Calculated properties

Compound; Space group; Method; Mean distance from the Te site to its 3 nearest neighbours [Å]
vanadium molybdenum platinum telluride (VMo2PtTe8); P2/m; r²SCAN+rVV10; 2.727
CoTeCl; C2/m; r²SCAN+rVV10; 2.491
tantalum niobium palladium telluride (TaNbPdTe6); Cm; r²SCAN+rVV10; 2.794
NbWMoTe6; Cm; r²SCAN+rVV10; 2.745